compound  symmetry  theory  density of states at the Fermi level [per eV per atom]
PS3Ti3  I4132  r2SCAN meta-GGA  0.30
AlLa2MgSe5  Cmc21  r2SCAN+rVV10  0.20